First-principles data

formula	space group	method	result
Ti3VCN	Imm2	DFT-PBEsol	volume 12 Å³/atom
Sr4BiTe2Br	I4/mmm	DFT (r2SCAN)	hole mass (harmonic mean over directions) 0.457 m_e
HgB2C8As8	P-3m1	rev-vdW-DF2	lowest optical phonon at the zone centre (negative if imaginary) -36.77 cm⁻¹
CuCd2	Fm-3m	DFT (r2SCAN)	volume 20 Å³/atom